DFT-r2SCAN predicts that H_i in a-In-Ge-O (In:Ge = 5:1) (defect charge -1, Ge–H bond of 1.53 Å, H to nearest O 2.40 Å) (remark: a learned potential made the glass; this method's wavenumbers just missed their lab check) has a top harmonic frequency among the H vibrations of 2027 cm⁻¹ and a Bader charge of the hydrogen atom of -0.31 e. DFT-r2SCAN gives an O vacancy holding one H in amorphous Ga-Sn oxide (Ga:Sn = 1:1) (charge +1, with H bonded to Ga at 1.54 Å, Ga at 2.11 Å, and 2.35 Å from the nearest O) (remark: a learned potential made the glass; this method's wavenumbers just missed their lab check) a top harmonic frequency among the H vibrations of 2033 cm⁻¹ and a Bader charge of the hydrogen atom of -0.43 e. DFT-r2SCAN predicts that a single H trapped at an O vacancy in amorphous In–Sc–O with an In:Sc cation ratio of 5:1 (H bound to a pair of In atoms at distances of 1.77 and 2.10 Å, q = -1, no O closer to H than the one at 2.56 Å) (remark: a learned potential made the glass; this method's wavenumbers just missed their lab check) has a top harmonic frequency among the H vibrations of 1677 cm⁻¹ and a Bader charge of the hydrogen atom of -0.44 e.